With GGA-PBE, we obtain for AuI3La3 [No. 11] a net moment of 0.0 μB per atom. With GGA-PBE, we obtain for IrB [I41md] a net moment of 0.0 μB per atom. Calculations on BaBr6Hf [No. 2] with r²SCAN+rVV10 yield a net moment of 0.0 μB per atom. Calculations on BC4SSi4 [No. 164] with r²SCAN+rVV10 yield a net moment of 0.0 μB per atom. With HSE, we obtain for CCOC [No. 139] a net moment of 0.0 μB per atom. Calculations on VRu4Be3 [Im-3m] with r²SCAN yield a net moment of 0.0 μB per atom. With r²SCAN+rVV10, we obtain for LiAgGa2Te4 [I-4] a net moment of 0.0 μB per atom. With r²SCAN+U, we obtain for CdNiF5 [C2/c] a net moment of 0.0 μB per atom. With r²SCAN, we obtain for Lu3NTl [No. 221] a net moment of 0.0 μB per atom. Calculations on Li2O2Zn [No. 164] with r²SCAN yield a net moment of 0.0 μB per atom. With GGA-PBE, we obtain for C2CaN2Pt [No. 74] a net moment of 0.0 μB per atom. With r²SCAN, we obtain for KMn2Se2 [No. 69] a net moment of 0.0 μB per atom.